Computed values

hybrid DFT (HSE06) gives monoclinic Sc2AlN3 (space group C2/m, no. 12) a lowest zone-centre optic mode frequency (negative when imaginary) of 111.8 cm-1.